Q: What does r2SCAN+U+rVV10 give for MnAgKI4 (space group I-4, tetragonal)?
A: The formation enthalpy is -0.86 eV per atom.